Crystal; Space group; Case; Functional; Result
MnCo2Ga4; P4/mmm; -; r²SCAN; theoretical electronic band gap 0.00 eV
α2-Ti3Al; -; wavelength: 633, thickness: 10; PBEsol, from the optical spectrum; conduction-electron plasma energy 2.11 eV
TiSnO4; Cmmm; -; r²SCAN+U; net magnetic moment μ 0.00 Bohr magnetons per atom
CuIn2PSe2; I-4m2; temperature: 300, mass of: Se, mass: 127.6; Boltzmann equation in r²SCAN+rVV10, with Se's mass set to 127.6; "Tr(κph)/3 at room temperature from the phonon Boltzmann equation at the r2SCAN level, with one atomic species assigned a different mass 7.11 W/m·K; largest eigenvalue of κ_lat (r2SCAN, phonon BTE, T = 300 K, one element's mass altered) 8.26 W/m·K; lowest directional κL at room temperature (r2SCAN, phonon BTE, mass of one element altered) 4.82 W/m·K; lattice thermal conductivity anisotropy κ_max/κ_min at room temperature with one element's mass changed (BTE, r2SCAN) 1.72; r2SCAN BTE isotope-pure κph at room temperature, averaged over directions, with one element assigned a different mass 7.21 W/m·K; average phonon linewidth-to-frequency ratio at room temperature from the r2SCAN Boltzmann transport equation with the mass of one element modified 1.45 %"